## transition state of the gas-phase ligand metathesis of SnCl4 with SiF4 yielding SnCl3F and SiClF3, on the singlet surface
ωB97X-D3(BJ) results
length of the breaking Sn–Cl bond: 2.56 angstrom
breaking-bond Sn-Cl MBO: 0.54
length of the breaking Si–F bond: 1.86 angstrom
breaking-bond Si-F MBO: 0.60
incipient Sn–F bond distance: 2.08 angstrom
Mayer bond order of the developing tin–fluorine bond: 0.41